Simulation summary

Task: estimate the PBE+D3(BJ) result for GaSbCl3I3 (P3).
Answer: density 4.270 g/cm³, mean distance to the nearest neighbour 2.599 Å, lattice constant a 6.962 Å, lattice constant c 6.286 Å and mean distance from the Ga site to its 6 nearest neighbours 2.611 Å

Q: What does DFT (PBE) give for cadmium monosulfide (CdS) (R-3m) (cell parameters taken from MnS)?
A: The mean distance to the nearest neighbour is 2.565 Å and the mean distance from the Cd site to its 6 nearest neighbours is 2.565 Å.

Q: What does GW (G₀W₀@PBE) give for YAlO3 (R-3c)?
A: The calculated band gap is 7.2 eV.

Q: What does SevenNet-l3i5 (machine-learned potential) give for CdZnTe2 (P3m1) (remark: without LO-TO splitting)?
A: The highest zone-center phonon frequency is 158 cm⁻¹.

Q: What does DFT (LDA) give for VMoS4 (P-6m2) (cell parameters taken from TaMoS4)?
A: The calculated band gap is 0.0 eV.

Task: estimate the MACE-MPA-0 (machine-learned potential) result for Mn2SnTiO6 (R3).
Answer: elastic constant C44 60.86 GPa, Poisson's ratio (Hill average) 0.325, longitudinal speed of sound in a polycrystal 6.924 km/s, transverse speed of sound in a polycrystal 3.525 km/s and elastic Debye temperature 515.0 K

Q: What does PET-OMAD-S (machine-learned potential) give for half-Heusler YNiBi ((001) in-plane biaxial strain of +1.5%)?
A: The volume is 22 Å³ per atom.

Q: What does DFT (PBEsol) give for a freestanding sheet of VSSe?
A: The net magnetic moment is 0.3 μB per atom.

Q: What does PET-MAD-S 1.6+D3(BJ) (machine-learned potential) give for BiSb3SeTe5 (R3m)?
A: The lowest optical phonon at the zone centre (negative if imaginary) is 17.48 cm⁻¹.

Task: estimate the DFT (PBE) result for BaSrPb2O6 (P4/mmm).
Answer: lowest optical phonon at the zone centre (negative if imaginary) -102.1 cm⁻¹

Q: What does DFT (PBEsol) give for ScGaO3 (C2/m) (remark: doubtful)?
A: The hole mass (harmonic mean over directions) is 1.354 m_e.

Task: estimate the TPSS result for chromium orthoniobate (CrNbO4) (I-4m2).
Answer: net magnetic moment 0.5 μB per atom

Q: What does PW91 give for AuCdIn8 (C222)?
A: The calculated band gap is 0.0 eV.

Q: What does revPBE+U give for Mg3ZnO4 (Pm-3m)?
A: The energy relative to the R-3m structure is -4.93 meV/atom.

Task: estimate the DFT (PBE) result for hafnium titanate (HfTiO4) (Pmmm) (remark: doubtful).
Answer: mean electron effective mass 1.01 electron masses

Q: What does DFT (PBE) give for Ba2ZrPbO6 (P4/mmm) (remark: doubtful: it includes the strain energy of another functional's geometry)?
A: The formation energy is -2.4 eV per atom.